CdLiF3 [R3c, rhombohedral] by r2SCAN+D4 => net magnetic moment μ 0.00 μB/atom
Be2CaO3 [Cmc21, orthorhombic] by r2SCAN0 => theoretical direct gap E_g^dir 7.74 eV, density 3.29 g/cm³, formation energy ΔE_cp relative to the most competing phases 48 meV atom⁻¹
orthorhombic ScLaO3, temperature: 300, mass of: La, mass: 70.9 by Boltzmann equation in PET-MAD, on a structure that the potential relaxed and DFT didn't, with La's mass set to 70.9 => MLIP-BTE ⟨κ_l⟩ at room temperature with one element assigned a different mass 5.09 W/m·K, largest principal value of the MLIP-BTE lattice thermal conductivity tensor at room temperature after mass substitution on one element 5.63 W/m·K, lattice thermal conductivity along the least conductive direction at room temperature (BTE, machine-learned potential, atomic mass of one element changed) 4.14 W/m·K, κ_L,max/κ_L,min at room temperature with the mass of one element altered (MLIP, BTE) 1.36, directionally averaged lattice thermal conductivity of the isotopically pure crystal at room temperature from the Boltzmann transport equation using a machine-learned interatomic potential, with a modified mass for one element 5.10 W/m·K, average phonon linewidth-to-frequency ratio at room temperature from the Boltzmann transport equation using a machine-learned potential with the mass of one element altered 2.1 %
AlTlSCl2 [Pnma, orthorhombic] by r2SCAN => density 4.06 g/cm³, formation energy ΔE_cp relative to the most competing phases 48 meV atom⁻¹, cohesive energy per atom 3.62 eV/atom